Crystal; Symmetry; Theory; Volume [Å³/atom]
GaRh₄Y₂B₃C₂; No. 38; PET-MAD-S 1.6 (machine-learned potential); 13
Na₂Li₂STe; No. 99; PET-OMat-S (machine-learned potential); 23